First-principles data

Compound & System & Functional & Remark & Decadic logarithm of the rate of passage over the barrier (s⁻¹ per empty site) starting from gas at 1 Torr and 100 °C & Decadic logarithm of the rate of passage over the barrier (s⁻¹ per empty site) starting from gas at 1 Torr and 200 °C & Decadic logarithm of the rate of passage over the barrier (s⁻¹ per empty site) starting from gas at 1 Torr and 300 °C & Decadic logarithm of the rate of passage over the barrier (s⁻¹ per empty site) starting from gas at 1 Torr and 400 °C & log10 surface reaction rate constant (s⁻¹, from the adsorbed state, 100 °C) & log10 surface reaction rate constant (s⁻¹, from the adsorbed state, 200 °C) \\
\hline
α-cristobalite SiO2(101) with 4.9 single silanols per nm² & reaction O-W(NtBu)2(NMe2)* + NH3 → O-W(NtBu)2(NH2)* + HNMe2 (co-reactant's ligand exchange; following O-H* + W(NtBu)2(NMe2)2 → O-W(NtBu)2(NMe2)* + HNMe2; the grafted W is bonded to one O of the surface), 1.63 nm² cell & transition-state theory on HSE06-D3(BJ)//r2SCAN+rVV10 & r2SCAN+rVV10 missed its lab check on barriers; a higher saddle may lie on the way; the products lie above the transition state & -3.3 & -2.4 & -1.8 & -1.4 & -1.5 & 1.1 \\